Computed values

V₆IrNi (space group Pm-3, no. 200), Co(Ir), 1-in-4 replacement / GAM / density of states within about 0.4 eV of the Fermi level 1.150 states/eV per atom
Y₄AlSe₂ (space group Cmcm, no. 63) / WC / density of states within about 0.4 eV of the Fermi level 0.699 states/eV per atom